| crystal | case | method | remark | result |
|---|---|---|---|---|
| Si–N bond cleavage in Si(CH$_{3}$)(NH$_{2}$)$_{2}$-NHSiH$_{3}$ (SiCN cluster model) by HF$_{2}$⁻ and NH$_{4}$⁺ in aqueous solution | reactants plus 3 explicit H2O, preformed etchant complex conc. 1 M, associative mechanism | r2SCAN-D4/SMD//B3LYP-D4 | this method missed its lab check; the change with temperature is unreliable; probably overstates the barrier, as another protonated group would leave first; another path, with a much lower barrier, may be taken instead; ωB97M-V's Si-N barriers are far below those from measured etch rates | common logarithm of the transition-state theory (TST) rate per bond per second with 1 molar pre-associated etchant at 80 °C 7.9 |
| the aqueous oxidation of the Si-C bond of Si(OH)2F-CH3 (a cluster model of a low-k organosilicate) by H2O2 with F⁻ | 3 further explicit waters, etchant at 1 mol/L, its parts already together, multistep oxidation | DLPNO-CCSD(T)/CBS//B3LYP-D4 plus ωB97M-V/SMD solvation | this method missed its lab check; the change with temperature is unreliable | common logarithm of the transition-state theory (TST) rate per bond per second with 1 molar pre-associated etchant at 80 °C -8.8 |
| silicon nitride wet-etch step in which water, aided by H$_{3}$PO$_{4}$, cleaves the Si-N bond of the model cluster Si(OH)$_{3}$-NH$_{2}$ in aqueous solution | associative attack at 1 molar etchant, with 3 more water molecules included explicitly | PBE0-D3(BJ)/SMD//B3LYP-D4 | this method missed its lab check; the change with temperature is unreliable; another of the molecules may react from a side branch more easily; ωB97M-V's Si-N barriers are far below those from measured etch rates | log10 of the pseudo-first-order Eyring rate constant per bond in s⁻¹ at 80 °C and 1 mol/L etchant 7.1 |
| aqueous hydrolysis of the silicon model compound Si(SiH$_{3}$)F$_{2}$-SiH$_{3}$ at the Si-Si bond | no further explicit solvent waters, etchant at 1 M, direct pathway, no adduct | PBE0-D3(BJ)/SMD//B3LYP-D4 | this method missed its lab check; the change with temperature is unreliable | base-10 logarithm of the per-bond Eyring rate (s⁻¹) in neat water at 80 °C -8.3; base-10 logarithm of the per-bond Eyring rate (s⁻¹) in neat water at 160 °C -5.2 |
| the aqueous cleavage of the Hf-O bond of Hf(OSiH3)2(OH)-OSiH3 (a cluster model of a silicate of Hf) by HF | 3 further explicit waters, etchant at 1 mol/L, a path on which the metal first binds the new group | PBE0-D3(BJ)/SMD//B3LYP-D4 | this method missed its lab check; the change with temperature is unreliable; the metal has fewer neighbors than in many solids, so may react far more easily than its film; the metal may hold too few waters; ωB97M-V's barriers on metals are below measured ones; forms with a further bridge, which can be much lower, were left out | log10 of the pseudo-first-order Eyring rate constant per bond in s⁻¹ at 80 °C and 1 mol/L etchant 3.1 |
| the aqueous cleavage of the Ti-N bond of Ti(OH)3-NHTi(OH)3 (a cluster model of the oxidised surface of a nitride of Ti) by H2SO4 | 3 further explicit waters, etchant at 1 mol/L, its parts already together, a path on which the metal first binds the new group | PBE0-D3(BJ)/SMD//B3LYP-D4 | this method missed its lab check; the metal has fewer neighbors than in many solids, so may react far more easily than its film; the metal may hold too few waters; ωB97M-V's barriers on metals are below measured ones; forms with a further bridge, which can be much lower, were left out | common logarithm of the transition-state theory (TST) rate per bond per second with 1 molar pre-associated etchant at 25 °C 6.7 |
| wet-etch step in which HF in water breaks the Ge-O bond of Ge(OH)$_{3}$-OSiH$_{3}$ (cluster model of the oxide formed on SiGe) | associative attack at 1 molar etchant, with 4 more water molecules included explicitly | PBE0-D3(BJ)/SMD//B3LYP-D4 | this method missed its lab check; the change with temperature is unreliable | log10 of the pseudo-first-order Eyring rate constant per bond in s⁻¹ at 80 °C and 1 mol/L etchant 5.3 |
| aqueous cleavage of the Si-O bond of Si(OH)3-OAs(OH)2 (a cluster model of arsenic-doped oxide) by OH⁻ with N(CH3)4⁺ | reactants plus 3 explicit H2O, preformed etchant complex conc. 1 M, associative mechanism | r2SCAN-D4/SMD//B3LYP-D4 | this method missed its lab check; the change with temperature is unreliable | common logarithm of the transition-state theory (TST) rate per bond per second with 1 molar pre-associated etchant at 80 °C 6.2 |